Computed values

At the r2SCAN+D3(BJ) level, Td-TaIrTe₄ shows a formation energy of -0.4 eV/atom. At the PBE level, NiBN2 (space group P-6m2) (remark: doubtful: it includes the strain energy of another functional's geometry) shows a formation energy of 0.3 eV/atom. According to MACE-MPA-0 (machine-learned potential), Ba₂BiNbO₆ (space group P4/mmm, tetragonal) has a formation energy of -2.5 eV/atom. At the PBE+D3(BJ) level, Pt₂S₃Se (space group P3m1, trigonal) shows a formation energy of -0.4 eV/atom. According to r2SCAN+rVV10, CoCu₂Al (space group R3̄m, rhombohedral) (remark: doubtful: it includes the strain energy of another functional's geometry) has a formation energy of 0.1 eV/atom. At the PBE+D3 level, Ga₅P₄As (space group I4̄, tetragonal) shows a formation energy of -0.4 eV/atom. According to WC, InAlN2 (space group P3m1) has a formation energy of -0.6 eV/atom. At the PW91 level, GeSi₉ (space group I4̄m2, tetragonal) shows a formation energy of 0.0 eV/atom. At the PET-OMat-S (machine-learned potential) level, KScHf2Se6 (space group Amm2) shows a formation energy of -1.2 eV/atom. At the revTPSS level, Sn₂CO (space group R3̄m, rhombohedral) (remark: doubtful: it includes the strain energy of another functional's geometry) shows a formation energy of 0.1 eV/atom. According to PW91, Ni3Au3Sn2 (space group Amm2) (remark: doubtful: it includes the strain energy of another functional's geometry) has a formation energy of 0.0 eV/atom. At the PBEsol level, HfSnTi₂O₈ (space group P2, monoclinic) shows a formation energy of -2.9 eV/atom. At the PBEsol level, In₂GaAsSb₂ (space group Pmn2₁, orthorhombic) shows a formation energy of -0.1 eV/atom. According to PBEsol, Mo₂Ti₂CN₃ (space group R3m, rhombohedral) has a formation energy of -1.0 eV/atom. According to r2SCAN, InSn (space group Pm3̄m, cubic) has a formation energy of 0.1 eV/atom. According to rSCAN, a sheet of ScTeCl (remark: doubtful: it includes the strain energy of another functional's geometry) has a formation energy of -1.6 eV/atom. At the WC level, CoNi3B2 (space group Fmm2) (remark: doubtful: it includes the strain energy of another functional's geometry) shows a formation energy of -0.3 eV/atom. According to PBE, Ga₄Al₂P₃Sb₃ (space group Pmm2, orthorhombic) has a formation energy of -0.3 eV/atom. At the PBE+D3(BJ) level, Ga₂STe₂ (space group R3m, rhombohedral) shows a formation energy of -0.3 eV/atom. According to LDA, MnBi₂SnO₆ (space group Cm, monoclinic) (remark: doubtful: it includes the strain energy of another functional's geometry) has a formation energy of -1.4 eV/atom. At the LDA level, VMn₃O₈ (space group Pmmm, orthorhombic) (remark: doubtful: it includes the strain energy of another functional's geometry) shows a formation energy of -2.3 eV/atom. According to SevenNet-l3i5 (machine-learned potential), ThO2 (space group Pnma) has a formation energy of -3.7 eV/atom. Experiment gives ThO2 (fluorite, Fm-3m) a formation enthalpy of -1226.4 kJ/mol (298 K, combustion calorimetry). According to PBE+U, Gd3BWO9 (space group P63) has a formation energy of -3.3 eV/atom. According to PBE, MnSiCO (space group Cm) has a formation energy of -0.9 eV/atom. According to PBE+D3(BJ), TaReS₂Te₂ (space group P6̄m2, hexagonal) has a formation energy of -0.5 eV/atom. At the PBEsol level, SnSiO₄ (space group P321, trigonal) shows a formation energy of -2.1 eV/atom. At the PBEsol level, SiGe3S8 (space group C2) shows a formation energy of -0.4 eV/atom. At the PET-OMat-S (machine-learned potential) level, ZrPt2NiSi4 (space group Pm) shows a formation energy of -0.5 eV/atom. At the MACE-MPA-0 (machine-learned potential) level, Ni₄InBi (space group P6̄m2, hexagonal) shows a formation energy of 0.1 eV/atom. At the PBE level, Zr₂NbGe₆ (space group C222, orthorhombic) shows a formation energy of -0.5 eV/atom. According to PBE, NaLaHfTiO₆ (space group F4̄3m, cubic) has a formation energy of -3.1 eV/atom. At the PBEsol level, Fe₇Co₅Ni₂ (space group P2/m, monoclinic) shows a formation energy of 0.0 eV/atom.